First-principles data

1. C12H8O4 (P-1, #2): r²SCAN+rVV10 mean electron mass 1.70 m_e